Calculated properties

When the gas-phase dissociative electron attachment e⁻ + SeH(NiPr2) → Se(NiPr2)⁻ + H is calculated with PBE0-D3(BJ)//ωB97X-D3(BJ) (remark: not checked against measurements), the thermochemical reaction threshold ΔE(0 K) is 1.29 eV.